First-principles data

[r²SCAN + T-matrix] MgO (space group Fm-3m), F on O's site, charge +1 (remark: not checked against measurements; the defect's scattering is probably a little low; a charged defect's resonance can depend on the cell's size): lowest resonance frequency in phonon scattering from the phase shifts, including broad resonances = 8.1 THz
[r²SCAN + T-matrix] 3C-SiC (space group #216), carbon-site calcium (Ca(C)), charge +3, 1 unpaired electron, Ca relaxed off the site (remark: not checked against measurements; the defect's scattering is probably a little low; a charged defect's resonance can depend on the cell's size; leaves out scattering by the defect's spin or reorientation): lowest resonance frequency in phonon scattering from the phase shifts, including broad resonances = 3.5 THz
[PBEsol (partly with r²SCAN force constants) + T-matrix] α-Al2O3 (space group R-3c), Nb on Al's site, charge +2 (remark: not checked against measurements; the defect's scattering is probably a little low; a charged defect's resonance can depend on the cell's size): lowest resonance frequency in phonon scattering from the phase shifts, including broad resonances = 4.2 THz
[HSE06 (partly with r²SCAN force constants) + T-matrix] C (space group Fd-3m), interstitial Cl, charge +1 (remark: not checked against measurements; from a small supercell, whose images affect the defect strongly): lowest resonance frequency in phonon scattering from the phase shifts, including broad resonances = 6.6 THz
[PBEsol (partly with r²SCAN force constants) + T-matrix] diamond cubic Si, substitutional boron (B(Si)), charge -1 (remark: not checked against measurements): lowest resonance frequency in phonon scattering from the phase shifts, including broad resonances = 6.4 THz
[PBEsol (partly with r²SCAN force constants) + T-matrix] zinc-blende GaAs, arsenic-site chlorine (Cl(As)), neutral, Cl relaxed off the site (remark: not checked against measurements; rough, as an atom is too loosely held to be harmonic): lowest resonance frequency in phonon scattering from the phase shifts, including broad resonances = 1.1 THz
[r²SCAN + T-matrix] cubic BAs, arsenic-site chlorine (Cl(As)), charge +2 (remark: not checked against measurements; rough, as an atom is too loosely held to be harmonic): lowest resonance frequency in phonon scattering from the phase shifts, including broad resonances = 1.0 THz
[PBEsol (partly with r²SCAN force constants) + T-matrix] diamond-cubic Ge (space group #227), substitutional lead (Pb(Ge)), neutral (remark: not checked against measurements; the host's gap nearly or wholly closes in this functional): lowest resonance frequency in phonon scattering from the phase shifts, including broad resonances = 1.4 THz
[HSE06 (partly with r²SCAN force constants) + T-matrix] zinc-blende InAs (space group #216), indium-site magnesium (Mg(In)), charge -1 (remark: not checked against measurements; the defect's scattering is probably a little low; a charged defect's resonance can depend on the cell's size; the change in the bonds probably reaches beyond the atoms calculated): lowest resonance frequency in phonon scattering from the phase shifts, including broad resonances = 2.4 THz
[r²SCAN + T-matrix] rutile SnO2 (space group P42/mnm), vacancy on O's site, charge +2 (remark: not checked against measurements; the defect's scattering is probably a little low; a charged defect's resonance can depend on the cell's size; a lower structure may have been missed; this charge state may not be the stable one): lowest resonance frequency in phonon scattering from the phase shifts, including broad resonances = 3.5 THz
[r²SCAN + T-matrix] bixbyite In2O3 (space group #206), indium-site sodium (Na(In)), C2-symmetric In site, charge -2 (remark: not checked against measurements; the defect's scattering is probably a little low; a charged defect's resonance can depend on the cell's size; the change in the bonds probably reaches beyond the atoms calculated): lowest resonance frequency in phonon scattering from the phase shifts, including broad resonances = 4.8 THz
[r²SCAN + T-matrix] zinc-blende AlP, phosphorus-site carbon (C(P)), charge -1 (remark: not checked against measurements; the defect's scattering is probably a little low; a charged defect's resonance can depend on the cell's size): lowest resonance frequency in phonon scattering from the phase shifts, including broad resonances = 6.6 THz
[PBEsol (partly with r²SCAN force constants) + T-matrix] monoclinic ZrO2, O vacancy, fourfold O site, charge +2 (remark: not checked against measurements; the defect's scattering is probably a little low; a charged defect's resonance can depend on the cell's size; the host's anharmonic force constants fit less well than usual; a lower structure may have been missed; this charge state may not be the stable one): lowest resonance frequency in phonon scattering from the phase shifts, including broad resonances = 5.8 THz
[PBEsol (partly with r²SCAN force constants) + T-matrix] AlSb (space group #216), magnesium interstitial (Mg(i)), charge +2 (remark: not checked against measurements; the defect's scattering is probably a little low; a charged defect's resonance can depend on the cell's size): lowest resonance frequency in phonon scattering from the phase shifts, including broad resonances = 2.9 THz
[HSE06 (partly with r²SCAN force constants) + T-matrix] cubic boron nitride, Cu dopant on a B site, q = -2 (remark: not checked against measurements; the defect's scattering is probably a little low; a charged defect's resonance can depend on the cell's size; from a small supercell, whose images affect the defect strongly): lowest resonance frequency in phonon scattering from the phase shifts, including broad resonances = 6.5 THz